DFT results

Formula	System	Theory	Remark	Result
(10-10)-cut slab of B4 (wurtzite, P63mc) AlN with 6 cationic layers and vacuum on both sides	3×2 cell, bare, 1 Y_Al per 92 Å² cell, dopants in the second cation layer	PBEsol on r²SCAN+rVV10 geometries	not checked against measurements	solution energy (taking up rock-salt YN and giving off wurtzite AlN) 1.653 eV per Y; E_vac offset change vs. undoped film (dopant-side face − far face) -0.23 eV
free-standing (111) slab of polar orthorhombic (Pca21) ZrO2 with 6 cation layers	polar direction [001], 1×2 periodicity, 2 each of OH⁻/H⁺ adsorbed on the positive/negative surface, 2 Zr-site Y and 1 V_O, all per 92 Å² cell, dopants in the film's center	r²SCAN+rVV10	not checked against measurements	doping reaction energy (reactant: bixbyite Y2O3, by-product: monoclinic ZrO2) 0.516 eV per Y